Sc3Co8Sn in P3m1
functional: r2SCAN meta-GGA
Bader volume averaged over Sc sites: 10.5 Å3
Bader volume averaged over Co sites: 14.3 Å3
Bader volume averaged over Sn sites: 19.6 Å3

Ba₄GaSbO₈ in Cmmm
functional: r2SCAN meta-GGA
bulk modulus divided by modulus of rigidity: 2.04
longitudinal speed of sound: 5.02 km s⁻¹
transverse sound velocity: 2.73 km s⁻¹
mean sound speed: 3.05 km s⁻¹
Debye characteristic temperature: 362 K
minimum lattice thermal conductivity: 0.93 W/m·K

GdVO₂(SeO₃)₂ in P2₁/m
functional: HSE06 hybrid DFT
calculated minimum direct band gap: 2.75 eV

La₆Co₂Al in Immm
functional: r2SCAN meta-GGA
closest La–Co contact distance: 2.47 angstrom
closest Co–Al contact distance: 2.69 angstrom
closest La–Al contact distance: 3.13 angstrom

HfWB₂ in Amm2
functional: r2SCAN meta-GGA
calculated Eg (with SOC): 0.00 eV

LaZrPt in P4/nmm
functional: r2SCAN meta-GGA
calculated bandgap energy: 0.0 eV

TlMn₂Cl₅ in Cmcm
functional: r²SCAN+U+rVV10 shifted to the HSE06 gap
refractive index na at 589 nm: 1.98
RI at 589 nm (along b): 1.95
refractive index at 589 nm for light polarized along c: 1.97

Hf₆Co₅Ni in Immm
functional: r2SCAN meta-GGA
plasma frequency ωp: 3.64 eV
root-mean-square Fermi velocity: 3.95 ×10⁵ m/s
product of electrical resistivity ρ and carrier mean free path λ: 16.0 ×10⁻¹⁶ Ω m²
smallest principal plasma frequency: 3.31 eV
Drude plasma energy (maximum over directions): 4.03 eV
ρλ product along the best axis: 13.0 ×10⁻¹⁶ Ω m²

Rb₂TlNpF₈ in I4̄m2
functional: r²SCAN+U
net magnetization: 0.2 μB per atom

BiCu2AlS4 in I-42m
functional: r²SCAN shifted to the HSE06 gap
ordinary refractive index at 589 nm: 3.30
refractive index at 589 nm for light polarized along c: 2.98

YCuIn in Pmma
functional: r2SCAN meta-GGA
number of 4d electrons per yttrium atom in filled states: 2.2
barycentre of the filled part of the Y 4d band referenced to the Fermi energy: -2.09 eV
number of 3d electrons per copper atom in filled states: 9.7
barycentre of the filled part of the Cu 3d band referenced to the Fermi energy: -3.35 eV
number of 5s electrons per indium atom in filled states: 1.2
barycentre of the filled part of the In 5s band referenced to the Fermi energy: -5.87 eV

Ca2PtSn2 in C2/m
functional: r2SCAN meta-GGA
shear modulus μ: 31.5 GPa
E-modulus: 80.8 GPa
Poisson's ratio ν: 0.28
crystallographic density Dx: 6.66 g/cm³
bulk modulus (K): 62.2 GPa
universal anisotropy index A^U: 0.22

C10H20MnO12 in P-1
functional: r²SCAN+U+rVV10
elastic constant C44: 14.6 GPa
elastic constant C55: 23.9 GPa
elastic constant C66: 17.6 GPa
elastic constant C14: -5.0 GPa
elastic constant C15: 13.8 GPa
elastic constant C16: -13.2 GPa

SrIrCuAl₅ in Imm2
functional: r2SCAN meta-GGA
spectral width of the indefinite-permittivity range: 0.00 eV
average interband ε₂ between 800 and 2500 nm: 38

LaAcCuO₄ in I4mm
functional: r2SCAN meta-GGA
formation energy per atom: -2.8 eV per atom

barium indate in C2/m
functional: r²SCAN shifted to the HSE06 gap
refractive index n (λ → ∞): 1.96
ε_inf: 3.83
589 nm refractive index: 2.01
zero-frequency electronic birefringence Δn(0): 0.081
birefringence Δn at 589 nm: 0.090
reciprocal dispersive power: 22